DFT results

Task: estimate the r2SCAN+rVV10 result for a single Au adatom on bare TiN(100) (remark: this method missed its lab check on barriers; the program warned about an electronic state).
Answer: surface migration energy by the hopping mechanism, easiest direction 0.046 eV